First-principles data

| crystal | space group | case | method | calculated lowest direct bandgap [eV] |
|---|---|---|---|---|
| NaCdP | P4/nmm, No. 129 | - | r2SCAN | 0.761 |
| PbBiO₂F | P2₁/m, No. 11 | - | r2SCANh | 3.485 |
| HfPt₂Se₆ | R-3, No. 148 | constrained to the HfPt₂S₆ lattice | vdW-DF3-opt2 | 0.631 |
| CsTlBr₂ | R-3m, No. 166 | - | DD-RSH-CAM | 5.557 |
| InAlTe₃ | P2₁/m, No. 11 | [010], [001] shear strain component = +1.2% | DD-RSH-CAM | 1.488 |
| ordered Mg₀.₇₅Cd₀.₂₅O | Cmmm, No. 65 | - | revTPSS | 2.512 |
| KAlSbH | R3m, No. 160 | (0001) biaxial strain, ε = +2% | M06-2X | 4.306 |
| Si3GeSn2 | I-4m2 | +3% biaxial strain in the (001) plane | B3LYP | 0.689 |
| In₅AlAs₆ | P3m1, No. 156 | ε_[1-100] = -2.25%, uniaxial | r2SCAN | 0.312 |
| NbPtTl | F-43m, No. 216 | - | PBEsol | 0.698 |
| K2Ca2BiAs | P4mm | - | r2SCAN | 1.543 |
| Ba₃Sc₂WO₉ | P-3m1, No. 164 | - | PBEsol | 2.554 |
| gallium tantalate (GaTaO₄) | Cmmm, No. 65 | - | vdW-DF2 | 1.861 |
| BTe | P-3m1, No. 164 | - | r2SCAN+D3(BJ) | 2.798 |
| ordered FrK₃Te₁.₅Se₀.₅ | Fmm2, No. 42 | - | DD-RSH-CAM | 3.642 |
| 2H-YCuO2 | P63/mmc | at 5 GPa | PBE0 | 4.952 |